Computed values

compound; case; functional; remark; IAO atomic charge of tungsten in the electronic ground state [e]
amorphous SiO2 on amorphous InGaZnO4; "added W atom (bonded to 5 O at 1.74 to 2.22 Å; 6.2 Å into the amorphous InGaZnO4 from the interface) at W on Ga's site with added H (charge +4; 6.8 Å into the amorphous InGaZnO4 from the interface) in a stack"; HSE06; "one small model of the interface; includes a wider rearrangement of the stack; an unsure alignment"; 2.02